Calculated properties

According to HSE06 with spin–orbit coupling, electron carriers in BaCuSeF (space group P4/nmm) has a highest power factor normalised by the relaxation time at 600 K with a Seebeck coefficient of magnitude no less than 100 microvolts per K of 11 ×10¹⁰ W/(m K² s) and a highest power factor normalised by the relaxation time at 900 K with a Seebeck coefficient of magnitude no less than 100 microvolts per K of 23 ×10¹⁰ W/(m K² s). According to r2SCAN+rVV10, BaGa2Te2Se2 (space group Cccm) (remark: without LO-TO splitting) has a highest Γ-point phonon frequency of 265 cm-1.